Formula & Method & Energy change from the start [eV] \\
\hline
Si: silicon with 3 B, 1 N and 1 H added, and 3 Si removed, in charge state −2, structure 12bf53 & DFT-r2SCAN & -2.01 \\